First-principles data

Compound, System, Theory, Remark, Result
gaseous CH3CHF2, "name: 1,1-difluoroethane", CCSD(T)//ωB97X-D3(BJ), -, vertical ionization energy 12.83 eV; adiabatic ionization energy 11.72 eV
gaseous Pd(CO), name: carbonylpalladium, PBE0-D3(BJ)//ωB97X-D3(BJ), not checked against measurements, vertical ionization energy 8.58 eV; adiabatic ionization energy 8.52 eV; vertical electron affinity 0.48 eV; adiabatic electron affinity 0.52 eV; anion vertical detachment energy 0.52 eV
gaseous Ir(allyl), name: (allyl)iridium, ωB97M-V//ωB97X-D3(BJ), not checked against measurements, vertical ionization energy 6.92 eV; adiabatic ionization energy 6.85 eV; vertical electron affinity 0.60 eV; adiabatic electron affinity 0.65 eV; anion vertical detachment energy 0.63 eV
gaseous InH(NH2)2, name: diamidohydridoindium, CCSD(T)//ωB97X-D3(BJ), not checked against measurements, vertical ionization energy 8.96 eV; adiabatic ionization energy 8.48 eV; adiabatic electron affinity 0.33 eV; anion vertical detachment energy 1.10 eV
gaseous VI, name: vanadium monoiodide, r2SCAN-D4//ωB97X-D3(BJ), "not checked against measurements; not a one-electron transition, so may not be a spectrum's first strong band", vertical ionization energy 7.28 eV
gaseous PO2Br, name: bromodioxophosphorus, PBE0-D3(BJ)//ωB97X-D3(BJ), not checked against measurements, vertical ionization energy 11.70 eV; adiabatic ionization energy 11.58 eV; vertical electron affinity 0.88 eV; adiabatic electron affinity 2.33 eV; anion vertical detachment energy 3.58 eV
gaseous OsO2Cl, name: chlorodioxoosmium, r2SCAN-D4//ωB97X-D3(BJ), not checked against measurements, vertical ionization energy 9.88 eV; adiabatic ionization energy 9.78 eV; vertical electron affinity 2.31 eV; adiabatic electron affinity 2.50 eV; anion vertical detachment energy 2.69 eV
gaseous Te(NH2), name: amidotellurium, B2GP-PLYP-D3(BJ)//ωB97X-D3(BJ), not checked against measurements, vertical ionization energy 8.13 eV; vertical electron affinity 1.13 eV; adiabatic electron affinity 1.51 eV; anion vertical detachment energy 1.61 eV
gaseous HNSi, name: iminosilylene, r2SCAN-D4//ωB97X-D3(BJ), this method's mean absolute error is over its lab check's limit, vertical ionization energy 10.48 eV
gaseous Rh(acac)2, name: bis(acetylacetonato)rhodium, PBE0-D3(BJ)//ωB97X-D3(BJ), not checked against measurements, vertical ionization energy 7.38 eV; vertical electron affinity 1.36 eV; adiabatic electron affinity 1.41 eV; anion vertical detachment energy 1.45 eV
gaseous IrH(CO)4, name: tetracarbonylhydridoiridium, B2GP-PLYP-D3(BJ)//ωB97X-D3(BJ), not checked against measurements, vertical ionization energy 9.22 eV; adiabatic ionization energy 8.36 eV; adiabatic electron affinity 0.54 eV; anion vertical detachment energy 1.69 eV
gaseous Al2Me6, name: trimethylaluminium dimer, CCSD(T)//ωB97X-D3(BJ), -, vertical ionization energy 9.73 eV; adiabatic ionization energy 8.54 eV
gaseous AlEt, name: ethylaluminium, B2GP-PLYP-D3(BJ)//ωB97X-D3(BJ), -, vertical ionization energy 7.48 eV; adiabatic ionization energy 7.39 eV
gaseous Ru(O2CH), name: (formato)ruthenium, B2GP-PLYP-D3(BJ)//ωB97X-D3(BJ), not checked against measurements, vertical ionization energy 8.22 eV; adiabatic ionization energy 7.87 eV; adiabatic electron affinity 1.09 eV
gaseous HO2, name: hydroperoxyl radical, ωB97M-V//ωB97X-D3(BJ), not checked against measurements, vertical ionization energy 11.53 eV; vertical electron affinity 0.41 eV; anion vertical detachment energy 1.35 eV
gaseous WI2, name: tungsten diiodide, PBE0-D3(BJ)//ωB97X-D3(BJ), not checked against measurements, vertical ionization energy 7.75 eV; adiabatic ionization energy 7.69 eV; adiabatic electron affinity 2.35 eV
gaseous Y(SiH3)Cl2, name: dichloro(silyl)yttrium, PBE0-D3(BJ)//ωB97X-D3(BJ), not checked against measurements, vertical ionization energy 8.84 eV; adiabatic ionization energy 8.03 eV; vertical electron affinity 1.48 eV; adiabatic electron affinity 1.61 eV; anion vertical detachment energy 1.73 eV
gaseous MgClI, name: chloroiodomagnesium, ωB97M-V//ωB97X-D3(BJ), -, vertical ionization energy 9.91 eV
gaseous Ir(MeCp)(CO), name: carbonyl(methylcyclopentadienyl)iridium, B2GP-PLYP-D3(BJ)//ωB97X-D3(BJ), not checked against measurements; a ground state's spin is unsure, vertical ionization energy 6.93 eV; adiabatic ionization energy 6.69 eV; vertical electron affinity 1.44 eV; adiabatic electron affinity 1.76 eV
gaseous BO(OH), name: hydroxooxoboron, ωB97M-V//ωB97X-D3(BJ), not checked against measurements, vertical ionization energy 12.32 eV; adiabatic ionization energy 11.84 eV
gaseous ZrCl3(OSiH3), name: trichloro(siloxo)zirconium, ωB97M-V//ωB97X-D3(BJ), not checked against measurements, vertical ionization energy 11.63 eV; adiabatic ionization energy 10.88 eV; vertical electron affinity 0.53 eV; adiabatic electron affinity 1.32 eV; anion vertical detachment energy 2.19 eV
gaseous tBuI, name: tert-butyl iodide, r2SCAN-D4//ωB97X-D3(BJ), this method's mean absolute error is over its lab check's limit, vertical ionization energy 8.89 eV
gaseous Zn(NMe2), name: (dimethylamido)zinc, CCSD(T)//ωB97X-D3(BJ), not checked against measurements, vertical ionization energy 7.59 eV; adiabatic ionization energy 7.38 eV; vertical electron affinity 1.25 eV; adiabatic electron affinity 1.42 eV; anion vertical detachment energy 1.65 eV
gaseous OBr2, name: oxygen dibromide, PBE0-D3(BJ)//ωB97X-D3(BJ), not checked against measurements, vertical ionization energy 10.02 eV; vertical electron affinity 1.66 eV; adiabatic electron affinity 2.62 eV; anion vertical detachment energy 3.58 eV